Calculated properties

According to HSE06 hybrid DFT, an aluminum substitutional on silicon (Al_Si) (6-fold site) in Yb3Cu4Si4 (#12) (1 in 12) has a DOS near E_F (about ±0.4 eV) of 0.503 states/eV per atom.